At the rev-vdW-DF2 level, an ordered monolayer of the thiol C2H6S (R-SH → RS* + H*, R = ethyl, H* on a surface anion) on bare wurtzite ZnO(10-10) (2.98 molecules per nm², 1 per cell) shows a mean number of bonds to the surface of 2 per molecule and a mean bond length from the molecule's S to the surface's Zn of 2.40 Å.